DFT results

Formula	System	Method	²⁷Al nuclear quadrupole coupling constant (NQCC) [MHz]	Voronoi spin population of the atom [electrons]
aluminum nitride AlN	complex formed by a substitutional boron impurity at the aluminum site and a substitutional magnesium impurity at the aluminum site (B_Al–Mg_Al), charge 0, spin 1/2, about Cs symmetry, nucleus: Al with 4 N at 1.87 to 1.90 Å, 1.9 Å from the atom with the most spin	PBEsol on HSE06 geometries	4.20	0.004